a-In-Ga-O (cation ratio In:Ga = 1:2), H atom (of a hydroxyl; nearest O at 0.971 and 2.54 Å; its O has Ga at 1.93 Å (which has 5 O), In at 2.41 Å (7 O)) at interstitial H (charge +1; as a hydroxyl; nearest metals Ga at 2.3 Å, In at 2.7 Å, Ga at 3.1 Å, In at 3.3 Å and Ga at 3.3 Å)
functional: LAK on r2SCAN geometries
remark: such values missed their lab check, which had only other elements; a learned potential made the glass
C_Q(²H): 0.288 MHz
EFG asymmetry parameter η: 0.08

gaseous BMeBr, name: bromo(methyl)boron
functional: binary-encounter-Bethe (BEB) theory on G0W0 levels//ωB97X-D3(BJ)
remark: not checked against measurements
electron energy at the ionization cross section maximum: 64 eV

polar orthorhombic (Pca21) HfO2 with Ag on 6.25% of the cation sites and compensating vacancies on 4.69% of the O sites, stress-free, one quasi-random Hf30Ag2O61 cell, single domain, axis 1 the long one and 3 along the polarization as counted from fluorite
functional: LDA
remark: not checked against measurements
piezoelectric stress coefficient e33: -0.76 C/m²
piezoelectric stress coefficient e31: 0.94 C/m²
piezoelectric stress coefficient e32: -1.18 C/m²
piezoelectric stress coefficient e15: 0.64 C/m²
piezoelectric stress coefficient e24: 1.12 C/m²

WSi2, step along [3-31] on the (110) surface, C11b structure, unreconstructed, one layer high
functional: RPBE on rescaled PBEsol geometries
remark: the same calculation in r2SCAN+rVV10 missed its lab check
formation energy per unit step length extrapolated to the non-interacting step limit from terrace widths between 3.4 and 10.2 Å: 95.2 meV/Å

short-circuited capacitor of tetragonal P4mm PbTiO3(001) with Ru-terminated RuAl(001) electrodes, 16 cation planes, lower termination TiO2, upper termination PbO, CsCl-structured RuAl electrodes epitaxially strained to the film, no intermixing, single domain, P toward the lower interface
functional: PBEsol with a finer k-mesh on r2SCAN+rVV10 geometries
remark: the same calculation in HSE06 missed its lab check; the electrode is strained by up to 8.0%; carriers spilled into the film in r2SCAN+rVV10, so barriers and fields reflect a pinned band edge, not the interface
E_C − E_F at the interface that the polarisation points away from: 0.30 eV
electron barrier height for polarization directed toward the interface: -0.16 eV
E_F − E_V at the interface that the polarisation points away from: 1.37 eV
E_F − E_V at the interface that the polarisation points towards: 1.83 eV

Ti-N bond-breaking reaction in wet etching of an oxidized titanium nitride surface (modeled as the cluster Ti(OH)3-NHTi(OH)3) by aqueous H2SO4, explicit solvation by 3 extra waters, 1 molar etchant in preassociated form, bond from metal to entering group formed first
functional: ωB97M-V/C-PCM//B3LYP-D4
remark: this method missed its lab check; includes the metal's uptake of water; the metal may hold too few waters; forms with a further bridge, which can be much lower, were left out
Gibbs energy change ΔG for forming the prereaction complex from the separated reactants at 25 °C: -100.0 kJ/mol
Gibbs free energy of the first transition state (Ti-O bond formation) relative to the separated reactants at 25 °C: -88.8 kJ/mol
Gibbs free energy of TS2 (Ti–O bond formation) relative to the separated reactants at 25 °C: -111.9 kJ/mol
Gibbs energy ΔG of the Ti–N bond-breaking transition state TS3 at 25 °C referenced to infinitely separated reactants: -101.1 kJ/mol

bare rutile SnO2(110), band of the antisymmetric Sn-O stretch of O bonded to Hf and three Sn (the lower in wavenumber of 2 such; one mode per cell) at the reacting site after the step HfCl4 → HfCl3* + Cl*, 1.3 nm² cell
functional: r2SCAN+rVV10
remark: such values missed their lab check in r2SCAN+rVV10; the product may have lower forms; less sure, as it couples to atoms that were held
wave number (harmonic): 506 cm^-1

zinc-blende GaAs (space group F-43m), Hf on Ga's site, charge 0, spin 1/2, about D2 symmetry, nucleus: As with 4 Ga at 2.45 to 2.46 Å, 6.2 Å from the atom with the most spin, mean of 4 alike
functional: HSE06
remark: the isotropic part lacks core polarization; in a test radical the isotropic part was over 25% off the all-electron value
⁷⁵As isotropic hfcc: 7.23 MHz
axial hyperfine interaction parameter b for ⁷⁵As (where A∥ = a + 2b): 0.53 MHz

adsorbed Al(iPr-amd)(CH3) on Ni2Al3(10-11) with Al termination, iPr-amd: N,N'-diisopropylacetamidinate
functional: rev-vdW-DF2
ΔΦ upon adsorption (1 adsorbate per 1.93 nm²): -0.44 eV
ω_max of the adsorbate (harmonic): 3057 cm^-1

a-InGaZnO (In:Ga:Zn = 1:4:1), Ga atom (bonded to 5 O at 1.86 to 2.15 Å), defect-free, melt-quenched sample 4
functional: r2SCAN
remark: such values missed their lab check; a learned potential made the glass
gallium-71 quadrupolar coupling C_Q: 20.2 MHz
EFG asymmetry parameter η: 0.66

C_i near the SiO2/4H-SiC(0001) and (000-1) interfaces (structure model 3), 5.0 Å into amorphous SiO2 from interface 2 (C face, (000-1), of 4H-SiC), bonded to 1 O + 1 Si at charge +2 and to 1 O + 2 Si at charge -2
functional: r2SCAN
remark: one site in one model; includes a wider rearrangement of the stack; the defect moves or rebonds away from this site; the same calculation in HSE06 missed its lab check
effective U for charge state -1: 0.94 eV

perovskite SrHfO3 with 1 Bi for Sr and 1 Li for Sr in 8 formula units, lowest arrangement found, stress-free, space group Pm, pseudocubic axes a ≤ b ≤ c
functional: PBEsol
remark: not checked against measurements; the cell is polar, so this may be a frozen ferroelectric's response; includes local shifts around the defects
ionic polarisation (point-charge model, formal valences): 15.2 μC cm⁻²

Si at the Σ11 [1-10] symmetric tilt grain boundary with (332) boundary plane in fcc Al, solute in place of Al, solute density per area 0.89 nm⁻²
functional: PBEsol + Landauer transport
remark: the same calculation in r2SCAN missed its lab check on pure metals' clean boundaries; may not be converged
excess specific resistance relative to the clean boundary: -0.001 fΩ m²
specific resistance: 0.310 fΩ m²
R̄: 31.2 %
G/A (Landauer): 1.008 ×10¹⁵ S/m²

InP, In-site Cr, total magnetic moment 2 μB for q = +1 and 3 μB for q = 0
functional: r2SCAN
remark: may be a broken-symmetry spin state; such energies were too low in their lab check
E_em^vert (e⁻ capture, initial q = +1): 0.53 eV
vertical absorption energy for exciting an electron from the defect at charge 0 to the conduction band: 0.90 eV
classical (Franck-Condon) emission energy for radiative hole capture at charge 0: 0.13 eV
vertical valence-band-to-defect transition energy, initial charge +1: 0.50 eV

reaction Ir(EtCp)(CO)2* → Ir(EtCp)(CO)* + CO* on Ir(111) precovered with 7.4 O per nm², lateral cell area: 1.61 nm²
functional: rev-vdW-DF2
remark: this method missed its lab check on clean surfaces' barriers; the saddle has no imaginary mode on a rigid slab; it binds differently on the clean surface
transition-state energy relative to that on the clean surface, both referenced to the gas phase: 1.93 eV

H-doped InGaZnO4 (R3m, 1% of O sites, 4.9×10²⁰ cm⁻³), Ga and Zn in separate layers, periodic neutral dopants, site beside 1 Ga and 3 Zn, undoped r2SCAN lattice, no SOC
functional: TASK on r2SCAN geometries
remark: not checked against measurements
electron–dopant scattering potential (rms matrix element × cell volume) for states 0.50 Å⁻¹ apart and 0.80 eV from the band edge: 110 eV Å³

reaction Si2H6* → 2 SiH3* on Ru/Si-terminated CsCl-type RuSi(110) precovered with 2.1 tmm per nm², 0.97 nm² cell, tmm: trimethylenemethane
functional: RPBE//rev-vdW-DF2
E_a of the reverse step, with the products adsorbed apart as the reference: 1.44 eV
TS energy vs. gas-phase reactant: -0.42 eV
transition-state energy relative to that on the clean surface, both referenced to the gas phase: 0.42 eV

single Ge adatom on clean tetragonal W2N(001) (β-Mo2N structure)
functional: rev-vdW-DF2
remark: the surface is metastable, as it has a lower form
d_min(adatom–N) at the saddle point of the lowest-energy hopping path: 2.23 Å
perpendicular height at the transition state for the most favourable hop, referenced to the clean surface's highest atom: 1.75 Å
Bader charge at the transition state for the most favourable hop: 0.02 e
magnitude of the adatom's Hirshfeld spin moment at the transition state of the lowest-barrier hop: 0.00 μB

amorphous Y2O3, reaction Y-O + HBr → Y-Br + H-O of one molecule with one Y-O bond, at one 2.2 Å bond picked for a low transition state, with the attacked Y bonded to 6 O, and the leaving O to 4 Y at angles of 92°, 113° and 136° to the bond
functional: r2SCAN on r2SCAN+rVV10 geometries
remark: the same calculation in r2SCAN+rVV10 missed its lab check on reaction energies; a learned potential made the glass; other bonds change too; the search is unsure in glasses with a metal; the molecule falls apart with no barrier; includes a lasting rearrangement of the glass
ΔE_r with respect to the isolated gas molecule and the empty glass host (exothermic if < 0): -0.92 eV

monoclinic ZrO2, Zr-site Nb neighboring O-site N, charge -1, spin 1/2, on the O site with 4 Zr at a mean 2.21 Å, about C1 symmetry, nucleus: Zr with 7 O at 2.05 to 2.28 Å, 3.43 Å from the atom with the most spin
functional: r2SCAN on HSE06 geometries
remark: not checked against measurements
quadrupolar coupling constant of ⁹¹Zr: -21.0 MHz

heavily Te-doped 4H-SiC (P6_3mc) with 6.25% substitution on the Si sublattice (3.0×10²¹ cm⁻³), periodically repeated neutral dopants, k site coordinated by 4 C, r2SCAN lattice constants of the pristine host, site symmetry m, no SOC
functional: HSE06 on r2SCAN geometries
remark: not checked against measurements; a negative gap means that bands overlap; its carriers are neither clearly free nor bound
theoretical gap between occupied and unoccupied bands of the doped supercell at the sampled k-points: -0.250 eV

Mo3Al (space group Pm-3n), Pd on Mo's site
functional: optB86b-vdW on r2SCAN geometries
remark: not checked against measurements
dissolution energy of Pd with elemental bulk Pd and Mo as reference states: 0.85 eV

CH3 on I-precovered (7.3 nm⁻²) Al-terminated γ-TiAl(110), lateral cell area: 1.37 nm²
functional: rev-vdW-DF2
remark: the surface itself rearranges; the layer rearranges into a lower form than its reference; the layer has a lower arrangement that the search missed; the search may have missed a lower arrangement of the layer; may include a further rebuilding of the surface
minimum adsorbate–surface C–Al distance: 2.05 Å
minimum adsorbate–surface C–Ti distance: 2.28 Å
minimum adsorbate–surface H–Ti distance: 1.93 Å
longest C-H bond length in the adsorbate: 1.16 Å

bilayer of BiTeI (Te-Bi-I from the bottom) on BiTeI (I-Bi-Te from the bottom) in AcB AcB stacking, sites labeled bottom to top, uppercase for anions and lowercase for cations
functional: LDA
remark: not checked against measurements
E − E(AcB CbA): -51.50 meV per unit cell
perpendicular distance between facing atomic planes of neighbouring layers: 2.731 Å
in-plane rigid-layer mode frequency: 20.5 cm^-1
LB mode frequency (rigid-layer approximation): 26.1 cm^-1

AlClI2* → AlI2* + Cl* on Al/Cu-terminated θ-CuAl2(101)
functional: rev-vdW-DF2
d(Al–Cl) at the transition state for the bond being cleaved: 3.05 Å
ν_imag of the transition state (magnitude, slab frozen): 82 cm^-1
net atomic Bader charges summed over the adsorbate in the transition state: -0.41 e
ZPE(TS) − ZPE(reactant state): 0.00 eV

baddeleyite-type HfO2, O-site vacancy neighboring Hf-site Ba, charge -3, spin 1/2, on the O site with 3 Hf at a mean 2.08 Å, about C1 symmetry, nucleus: O with 3 Hf at 2.06 to 2.11 Å, 3.69 Å from the atom with the most spin
functional: r2SCAN on HSE06 geometries
¹⁷O quadrupolar coupling constant C_Q: 1.15 MHz
spin density integrated over the atom's Voronoi cell: 0.070 electrons

wurtzite AlN (space group P63mc), Ca on Al's site next to a vacancy of N, charge +1, spin 1/2, about Cs symmetry, nucleus: Ca with 4 N at 2.19 to 2.87 Å, part of the defect, 3.11 Å from the atom with the most spin
functional: HSE06
eQV_zz/h for ⁴³Ca: -2.68 MHz
EFG asymmetry parameter η: 0.14
spin density integrated over the atom's Voronoi cell: 0.163 electrons
atomic s spin population ρ_s (PAW sphere): 0.023 electrons
atomic p spin population ρ_p (PAW sphere): 0.011 electrons
d contribution to the site's PAW-sphere spin magnetisation: 0.026 electrons

antipolar orthorhombic ZrO2 (space group Pbca) with substitutional calcium at 3.12% of cation sites, charge-compensating vacancies at 1.56% of O sites and uncompensated vacancies at another 3.12% of O sites, σ = 0, single SQS configuration, Zr31CaO61
functional: LDA
remark: not checked against measurements
energy relative to the polar orthorhombic Pca2_1 phase: -11.5 meV per formula unit

HfZrO4 (space group Pc), La on Hf's site next to Y on Zr's site, an ordered alloy, in its lowest form at each charge
functional: DD-r2SCAN
remark: the pair may not be bound; not checked against measurements
relaxation volume at charge -2, Fermi level at the top of the valence band: 22.2 Å^3
relaxation volume in charge state -2 with the Fermi level at the conduction band minimum: 17.9 Å^3
linear strain dependence of the formation energy under in-plane biaxial tension on (001), defect charge -2, Fermi level pinned at the valence band edge: -399 meV/%
rate of change of formation energy with axial tensile strain, stress applied along [100] only, charge -2, electron chemical potential at the valence band maximum: -68 meV/%

Si, Ni at an interstitial site neighboring a substitutional S impurity, q = +2, point group C1
functional: HSE06 at r2SCAN's lattice
S–Ni bond length at the defect (64-site supercell, single k-point): 2.143 Å

a-In-Zn-O (cation ratio In:Zn = 1:2), O atom (bonded to 2 In and 2 Zn; 3.35 Å from the defect) at an O vacancy (charge 0; the missing O was bonded to 2 In and 2 Zn; nearest metals Zn at 1.7 Å, In at 2.1 Å, In at 2.1 Å, Zn at 2.7 Å and Zn at 3.3 Å)
functional: r2SCAN
remark: such values missed their lab check; a learned potential made the glass; it may ionize in a larger cell
¹⁷O C_Q: -1.37 MHz
EFG asymmetry parameter η: 0.72

a-In2O3, In atom (with a share of the trapped electrons; neighbours O at 2.04, 2.07, 2.09 and 2.12 Å; nearest metal In at 3.14 Å; 5.09 Å from the defect) at interstitial H (charge -1; as a hydroxyl; nearest metals In at 2.5 Å, In at 2.7 Å, In at 2.9 Å, In at 2.9 Å and In at 3.1 Å)
functional: r2SCAN ΔSCF
remark: not checked against measurements; a learned potential made the glass; the structure isn't a minimum in HSE06; it may ionize in a larger cell; metals trap two of the electrons, and in HSE06 such forms are almost never as stable as charge +1; without the cell's charged background, about 0.2 eV higher per unit of positive charge
In 3d chemical shift in binding energy, referenced to the average of all In sites in the defect-free film: -0.48 eV